Computed values

β-Si3N4 (P63/m)
functional: DFT-LDA
calculated largest energy gap near the Fermi level: 4.210 eV
calculated ε(lowest unoccupied) − ε(highest occupied): 4.210 eV
measured: Si3N4 (amorphous): band gap = 5.0 eV (approximate value)

GeSi2N4 (Pm)
functional: mBJ
calculated largest energy gap near the Fermi level: 4.835 eV
calculated ε(lowest unoccupied) − ε(highest occupied): 4.835 eV

Zn6SeS2Te3 (#157)
functional: HSE06 hybrid DFT
calculated largest energy gap near the Fermi level: 1.426 eV
calculated ε(lowest unoccupied) − ε(highest occupied): 1.426 eV

ordered GeS0.5Se1.5 (#5), As incorporated on the Se sublattice (site 1 of 2), 8.33% As-doped
functional: r2SCAN meta-GGA
calculated largest energy gap near the Fermi level: 0.985 eV
calculated ε(lowest unoccupied) − ε(highest occupied): 0.985 eV

Ge2As2Te5 (#164)
functional: PBE0
calculated largest energy gap near the Fermi level: 1.214 eV
calculated ε(lowest unoccupied) − ε(highest occupied): 1.214 eV

ordered Ga0.75Al0.25As (#23), with +0.5% equibiaxial strain applied parallel to (100)
functional: AM05
calculated largest energy gap near the Fermi level: 0.681 eV
calculated ε(lowest unoccupied) − ε(highest occupied): 0.681 eV
measured: Ga0.75Al0.25As (alloy, F-43m): band gap = 1.81 eV (film, 300 K, direct, reflectivity)

SnZrS4 (#164)
functional: PBE+D3(BJ)
calculated largest energy gap near the Fermi level: 0.827 eV
calculated ε(lowest unoccupied) − ε(highest occupied): 0.827 eV

ordered Hf0.5Zr0.5O2 (#115), neutral vacant Zr site, 24-site supercell
functional: PBE0@PBE
calculated largest energy gap near the Fermi level: 3.449 eV
calculated ε(lowest unoccupied) − ε(highest occupied): 2.265 eV
net magnetic moment of the simulation cell (spin only): 4 μB
highest spin moment of any atom: 0.416 μB

ordered Mg0.5Zn0.5S0.75Se0.25 (#156), +1.6% biaxial strain in the (0001) plane, indexed on the ordered cell
functional: HSE03
calculated largest energy gap near the Fermi level: 2.848 eV
calculated ε(lowest unoccupied) − ε(highest occupied): 2.848 eV

Zn3Hg5CdMg3S12 (#157)
functional: HSE06@PBE
calculated largest energy gap near the Fermi level: 1.783 eV
calculated ε(lowest unoccupied) − ε(highest occupied): 1.783 eV

ordered Sn0.5Ge0.5O2 (#65)
functional: HSE06 hybrid DFT
calculated largest energy gap near the Fermi level: 2.393 eV
calculated ε(lowest unoccupied) − ε(highest occupied): 2.393 eV

CrBO3 (R-3c)
functional: r2SCAN meta-GGA
calculated largest energy gap near the Fermi level: 2.266 eV
calculated ε(lowest unoccupied) − ε(highest occupied): 2.266 eV

inverse spinel MgGa2O4 (Imma)
functional: DFT (PBEsol)
calculated largest energy gap near the Fermi level: 2.691 eV
calculated ε(lowest unoccupied) − ε(highest occupied): 2.691 eV

4H-SiC (P63mc)
functional: HSE03
calculated largest energy gap near the Fermi level: 2.942 eV
calculated ε(lowest unoccupied) − ε(highest occupied): 2.942 eV
measured: band gap = 3.23 eV (4H, 300 K)

ordered Mg0.125Zn0.875O (#38), neutral vacant Zn site (site 2 of 4), 32-site supercell
functional: DFT-LDA
calculated largest energy gap near the Fermi level: 0.955 eV
calculated ε(lowest unoccupied) − ε(highest occupied): 0.000 eV

Mg2GeSiO6 (R3), neutral Ge-on-Mg antisite (site 1 of 2), 40-atom cell
functional: PBE+D3
calculated largest energy gap near the Fermi level: 2.492 eV
calculated ε(lowest unoccupied) − ε(highest occupied): 2.492 eV

ordered Rb0.5Li0.5CuTe (#164)
functional: PBE+D3(BJ)
calculated largest energy gap near the Fermi level: 0.705 eV
calculated ε(lowest unoccupied) − ε(highest occupied): 0.705 eV

Ta2InLuO8 (#3), Sc incorporated on the Lu sublattice, 1/4 substitution
functional: DFT (PBEsol)
calculated largest energy gap near the Fermi level: 3.616 eV
calculated ε(lowest unoccupied) − ε(highest occupied): 3.616 eV

Hf3ZrO8 (P-4m2), Si substituting for Hf (site 2 of 2), 16.7% Si
functional: HSE06@PBE
calculated largest energy gap near the Fermi level: 6.475 eV
calculated ε(lowest unoccupied) − ε(highest occupied): 6.475 eV

ordered GaTe0.25Se0.5S0.25 (#156), P incorporated on the S sublattice, 1/4 substitution
functional: PBE+D3
remark: doubtful
calculated largest energy gap near the Fermi level: 0.488 eV

CuPt-ordered GaP0.5As0.5, Se incorporated on the As sublattice, 1/7 substitution
functional: revPBE+D3(BJ)
calculated largest energy gap near the Fermi level: 1.028 eV
calculated ε(lowest unoccupied) − ε(highest occupied): 0.000 eV
measured: undoped GaP0.5As0.5 (alloy, F-43m): band gap = 2.05 eV

AlGaInSb3 (#8), neutral interstitial Sb, 36-site supercell
functional: HSE06 hybrid DFT
calculated largest energy gap near the Fermi level: 0.215 eV
calculated ε(lowest unoccupied) − ε(highest occupied): 0.000 eV

ordered Na0.25Li1.75O (#215)
functional: LAK
calculated largest energy gap near the Fermi level: 5.306 eV
calculated ε(lowest unoccupied) − ε(highest occupied): 5.306 eV

diniobium pentoxide (Nb2O5) (#55), Sn incorporated on the Nb sublattice, 1/8 substitution
functional: DFT (PBEsol)
remark: doubtful: the cell isn't fully relaxed
calculated largest energy gap near the Fermi level: 2.491 eV
calculated ε(lowest unoccupied) − ε(highest occupied): 0.000 eV
measured: undoped Nb2O5 (amorphous): band gap = 3.4 eV

Mo2WS4Se2 (#156), As incorporated on the Se sublattice (next to 3 Mo), 1/8 substitution
functional: DFT (PBE)
calculated largest energy gap near the Fermi level: 0.390 eV
calculated ε(lowest unoccupied) − ε(highest occupied): 0.000 eV

C (Fd-3m), neutral C interstitial, 32-atom cell
functional: PBE0
remark: doubtful
calculated largest energy gap near the Fermi level: 3.158 eV
measured: undoped C (diamond, Fd-3m): band gap = 5.5 eV (300 K)

ordered InSe0.75S0.25 (#156), Hg incorporated on the In sublattice (site 3 of 4), 1/16 substitution
functional: HSEsol
calculated largest energy gap near the Fermi level: 0.685 eV
calculated ε(lowest unoccupied) − ε(highest occupied): 0.000 eV

ordered Hf0.5Zr0.5NCl, isolated sheet
functional: HSE06@PBE
calculated largest energy gap near the Fermi level: 3.351 eV
calculated ε(lowest unoccupied) − ε(highest occupied): 3.351 eV

ordered In0.5Ga0.5Te, Ge incorporated on the Ga sublattice in a sheet, 25% Ge-doped
functional: LDA (VWN)
calculated largest energy gap near the Fermi level: 0.298 eV
calculated ε(lowest unoccupied) − ε(highest occupied): 0.000 eV

B2AlP2Sb (#156), Si incorporated on the Sb sublattice, 1/4 substitution
functional: DFT-LDA
calculated largest energy gap near the Fermi level: 0.322 eV
calculated ε(lowest unoccupied) − ε(highest occupied): 0.000 eV

TiSr2GeO6 (#225), Cl incorporated on the O sublattice, 1/24 substitution
functional: DFT (PBE)
calculated largest energy gap near the Fermi level: 2.397 eV
calculated ε(lowest unoccupied) − ε(highest occupied): 0.000 eV

ordered WSe1.5Te0.5 (#164), neutral Te antisite on the W site (next to 6 Se), 36-site supercell
functional: LAK
calculated largest energy gap near the Fermi level: 0.257 eV
calculated ε(lowest unoccupied) − ε(highest occupied): 0.000 eV